Simulation summary

Zr₃NbMn₈ in No. 8 / DFT-r2SCAN / single-crystal elastic constant C46 -5.2 GPa